Task: estimate the LDA result for a sheet of HfTiPt2Se8.
Answer: ionization energy 5.52 eV

Q: What does r2SCAN give for a neutral vacant calcium site (4-fold site) in orthorhombic Ca5NbN4F2 (Amm2, #38) (36-atom cell, chemical potentials of the pure elements)?
A: The formation energy is 0.72 eV.

Task: estimate the r2SCAN result for Ru substituting for V (site 3 of 4) in SrV4O10 (P-1) (1 in 8).
Answer: net spin moment of the cell 5 μB and largest spin moment on one atom 0.994 μB

Task: estimate the rev-vdW-DF2 result for monoclinic Hf2TaSe6 (C2/m, #12).
Answer: formation energy -1.18 eV per atom

Q: What does LDA give for a carbon-for-selenium substitution in 2H-tungsten(IV) selenide (site fraction 1/16)?
A: The substitution energy is 3.26 eV.

Task: estimate the LDA result for the cubic HfTiMoCo(1 1 0) surface (F-43m, #216) (6.6 Å thick film) (remark: doubtful: it includes the strain energy of another functional's geometry).
Answer: surface energy 2.79 J/m²

Task: estimate the HSE06 result for a tin-for-gallium substitution (site 4 of 4) in rhombohedral Ga4Al2BP7 (R3m, #160) (site fraction 1/16) (remark: doubtful: it includes the strain energy of another functional's geometry).
Answer: substitution energy 2.01 eV

Task: estimate the PET-OMat-S (machine-learned potential) result for a neutral vacant zinc site in tetragonal Fe2ZnAl (P4/mmm, #123) (32-atom cell, chemical potentials of the pure elements).
Answer: formation energy 1.49 eV

Task: estimate the M08-SO result for a neutral antimony-on-selenium antisite defect in orthorhombic Sb2SeTe2 (Pnma, #62) (40 atoms per supercell).
Answer: largest spin moment on one atom 0.485 μB

Task: estimate the MS1 result for a manganese-for-tantalum substitution in fergusonite yttrium orthotantalate (C2/c, #15) (site fraction 1/4) (remark: doubtful: it includes the strain energy of another functional's geometry).
Answer: substitution energy 5.24 eV

Task: estimate the r2SCAN result for the monoclinic Pt2Ag(1 0 0) surface (P2_1/m, #11) (8.1 Å thick film).
Answer: computed band gap 0.00 eV

Q: What does HSE06 give for a molybdenum-for-vanadium substitution in tetragonal ZrVRh6 (P4/mmm, #123) (site fraction 1/4)?
A: The density of states within about 0.4 eV of the Fermi level is 0.453 states/eV per atom.

Q: What does r2SCAN+D4+SOC give for the tetragonal Fr5HF4(1 1 0) surface (I4/m, #87) (13.7 Å thick film)?
A: The ionization energy is 3.19 eV.

Q: What does vdW-DF2 give for P substituting for S (site 2 of 2) in Ga3Se2S (P3m1) (1 in 6)?
A: The substitution energy is 1.49 eV.

Q: What does r2SCAN give for the tetragonal NbRh8(0 0 1) surface (I4/mmm, #139) (5.7 Å thick film)?
A: The surface energy is 2.74 J/m².

Task: estimate the HSE06 result for the tetragonal Pb4CdS5(1 1 0) surface (I4, #79) (6.5 Å thick film).
Answer: ionization energy 5.08 eV